Computed values

We ran HSE12s on a neutral Zr vacancy defect (VZr) (next to 4 C and 2 N) in ZrNbCN in Pmm2, no. 25 (32-atom host supercell) and found that its density of states N(E) averaged over approximately EF ± 0.4 eV is 0.240 states/eV per atom. When ordered Ge0.5Si2.5C in P3m1, no. 156 is calculated with PBEsol, the density of states N(E) averaged over approximately EF ± 0.4 eV is 0.264 states/eV per atom. When HfTaC2 in R-3m, no. 166 is calculated with rev-vdW-DF2, the density of states N(E) averaged over approximately EF ± 0.4 eV is 0.269 states/eV per atom. We ran r2SCAN on a neutral Bi-on-Pd antisite (BiPd) in Ba5Pd2Bi in Fmmm, no. 69 (32-atom host supercell) and found that its density of states N(E) averaged over approximately EF ± 0.4 eV is 0.744 states/eV per atom. We ran PBEsol on Zr4NiSn in P4/mcc and found that its density of states N(E) averaged over approximately EF ± 0.4 eV is 1.180 states/eV per atom. When Bi substituting for Pt (BiPt) in ZrPtSe2Te2 in P-3m1, no. 164 (sublattice concentration 1/4) is calculated with HSE06, the density of states N(E) averaged over approximately EF ± 0.4 eV is 0.237 states/eV per atom. When Cs2MgPbAsP in Pmm2, no. 25 is calculated with PBEsol, the density of states N(E) averaged over approximately EF ± 0.4 eV is 0.223 states/eV per atom and the ΔE_mix vs. P-4m2 Cs2MgPbP2 and P-4m2 Cs2MgPbAs2 is 0.231 meV/atom. When Ir substituting for Ru (IrRu) in BaRuIn3 in R-3m, no. 166 (sublattice concentration 1/7) is calculated with r2SCAN, the density of states N(E) averaged over approximately EF ± 0.4 eV is 0.514 states/eV per atom. When W substituting for Ti (WTi) in Ti2NbN3 in Immm, no. 71 (biaxial ε∥ = -2% on (010), 10% W) is calculated with LDA, the density of states N(E) averaged over approximately EF ± 0.4 eV is 0.383 states/eV per atom. When a neutral Ni vacancy defect (VNi) (11-fold site) in Ni6HfGe4 in P-6m2, no. 187 (33-atom host supercell) is calculated with r2SCAN+rVV10, the density of states N(E) averaged over approximately EF ± 0.4 eV is 0.489 states/eV per atom. When a neutral O vacancy defect (VO) (5-fold site) in Mg6AlO8 in Fm-3m, no. 225 (60-atom host supercell) is calculated with HISS, the density of states N(E) averaged over approximately EF ± 0.4 eV is 0.346 states/eV per atom. We ran r2SCAN on Cd substituting for In (12-fold site) in CoIn4 in R-3m (1 in 28) and found that its density of states N(E) averaged over approximately EF ± 0.4 eV is 0.424 states/eV per atom.